Calculations on Zn$_{Au}$ in Bi$_2$Au$_2$NaK$_3$ in Pm (1 of 8 replaced) with HSE06 (remark: doubtful) yield a computed largest energy gap near the Fermi level of 0.539 eV.

Calculations on V$_{O}$[0] (next to 2 H) in H$_2$NiSeO$_5$ in C2/c (36-atom simulation cell) with HSE06 yield a computed largest energy gap near the Fermi level of 4.650 eV, a computed highest occupied to lowest unoccupied eigenvalue gap of 4.650 eV, a total spin magnetic moment of the cell of 8 μ_B and a maximum local spin moment of 1.750 μ_B.

With PBEsol, we obtain for S$_{As}$ (site 2 of 3) in Ga$_7$P$_4$As$_3$ in Cm (1 of 9 replaced) a computed largest energy gap near the Fermi level of 0.683 eV and a computed highest occupied to lowest unoccupied eigenvalue gap of 0.000 eV.

Calculations on Sn$_3$CdO$_4$ in P2$_1$/m with HSE06+D3(BJ) yield a computed largest energy gap near the Fermi level of 0.553 eV and a computed highest occupied to lowest unoccupied eigenvalue gap of 0.553 eV.

Calculations on V$_{O}$[0] (1-fold site) in MoCu$_2$O$_5$ in C2/m (32-atom simulation cell) with HSEsol yield a computed largest energy gap near the Fermi level of 0.821 eV, a computed highest occupied to lowest unoccupied eigenvalue gap of 0.821 eV, a total spin magnetic moment of the cell of 6 μ_B and a maximum local spin moment of 0.726 μ_B.

Calculations on Sb$_{Ge}$ in SnZn$_2$GeN$_4$ in I$\bar{4}$ (1 of 5 replaced) with HSE06 yield a computed largest energy gap near the Fermi level of 1.596 eV and a computed highest occupied to lowest unoccupied eigenvalue gap of 0.000 eV.

With TASK, we obtain for magnesium orthovanadate in R$\bar{3}$m a computed largest energy gap near the Fermi level of 4.030 eV and a computed highest occupied to lowest unoccupied eigenvalue gap of 4.030 eV. In the lab, Mg3V2O8 (Cmce) shows an optical gap of 3.85 eV (fundamental absorption boundary, optical absorption).

Calculations on Mg2RhBiO6 in R3 with rev-vdW-DF2 yield a computed largest energy gap near the Fermi level of 0.719 eV and a computed highest occupied to lowest unoccupied eigenvalue gap of 0.000 eV.